Calculated properties

Compound & Symmetry & Functional & Result \\
\hline
V2Au & C2/m, monoclinic & PBEsol & D(E) averaged from about 0.2 eV below to about 0.2 eV above E_F 0.986 states/eV per atom; Hill-averaged shear modulus G_H 62.35 GPa; E_Hill 168.7 GPa; ν_H 0.353; longitudinal sound speed in the polycrystalline material 4.873 km s⁻¹; speed of sound (shear waves, polycrystal) 2.322 km s⁻¹ \\
LaRhP & I41md, tetragonal & vdW-DF3-opt2 & D(E) averaged from about 0.2 eV below to about 0.2 eV above E_F 0.551 states/eV per atom \\